First-principles data

Within r2SCAN+rVV10, CoPdNi2 (space group I-4m2) is found to have a density of states within about 0.4 eV of the Fermi level of 1.062 states/eV per atom, a spin polarisation near the Fermi level of -73.54 % and a largest spin moment on one atom of 2.075 μB.
Within HSE06, substitutional vanadium on the Ti site in TiIr₃ (space group P6₃/mmc) (1 out of 6) is found to have a density of states within about 0.4 eV of the Fermi level of 0.526 states/eV per atom.
Within PBEsol, substitutional Hf on the Y site (site 3 of 4) in Y₄CuSn₈ (space group Pmm2) (1 out of 8) is found to have a density of states within about 0.4 eV of the Fermi level of 0.350 states/eV per atom.
Substitutional Bi on the vanadium site in vanadium disilicide (space group P3₂12) (1 out of 9) was studied in HSE03+SOC, where its density of states within about 0.4 eV of the Fermi level equals 0.320 states/eV per atom.
Within PBEsol, neutral Sc on the Sr site in Sr₂ScRuO₆ (space group C2/m) (30-atom supercell) (remark: not the ground state) is found to have a density of states within about 0.4 eV of the Fermi level of 0.253 states/eV per atom, a spin polarisation near the Fermi level of -58.66 %, a net spin moment of the cell of 8 μB and a largest spin moment on one atom of 1.466 μB.
Within r2SCAN+D3(BJ)-ATM, Rh₇Ga (space group Fm3̄m) is found to have a density of states within about 0.4 eV of the Fermi level of 0.972 states/eV per atom.
BaSrSb₂H₂ (space group P1) was studied in SOGGA, where its density of states within about 0.4 eV of the Fermi level equals 0.112 states/eV per atom.
Fe₃Co₃Ni (space group P1) was studied in r²SCAN, where its density of states within about 0.4 eV of the Fermi level equals 0.619 states/eV per atom, its spin polarisation near the Fermi level equals -57.71 % and its largest spin moment on one atom equals 2.814 μB.
Neutral He in an interstitial position in Bi₂AsTe (space group R3̄m) (32-atom supercell) was studied in rMS-RPBEl, where its density of states within about 0.4 eV of the Fermi level equals 0.512 states/eV per atom.
Within optB88-vdW, CdGeP2 (space group Cm) is found to have a density of states within about 0.4 eV of the Fermi level of 0.250 states/eV per atom.
Within LDA, Mg₄IrRh₃ (space group R3̄m) is found to have a density of states within about 0.4 eV of the Fermi level of 0.819 states/eV per atom.
Within r2SCAN+rVV10, a neutral La vacancy defect in La₂IrPt₃Ga₄ (space group P4̄m2) (30-atom supercell) is found to have a density of states within about 0.4 eV of the Fermi level of 0.512 states/eV per atom.
Within optB86b-vdW, Sr₂MgRh₄Ge₃ (space group P4̄m2) is found to have a density of states within about 0.4 eV of the Fermi level of 0.437 states/eV per atom.
Neutral Sb on the Ir site (site 3 of 3) in Sr₂Ir₄SnSb₃ (space group P4̄m2) (30-atom supercell) was studied in r2SCAN+SOC, where its density of states within about 0.4 eV of the Fermi level equals 0.505 states/eV per atom.
Within PBEsol, neutral Ge on the Ga site (site 2 of 3) in Ba₄Ga₃Ge (space group Pmm2) (32-atom supercell) is found to have a density of states within about 0.4 eV of the Fermi level of 0.869 states/eV per atom.
Within vdW-DF2, substitutional vanadium on the Mo site in MoAl₁₂ (space group Im3̄) (1 out of 4) (remark: doubtful) is found to have a density of states within about 0.4 eV of the Fermi level of 0.378 states/eV per atom.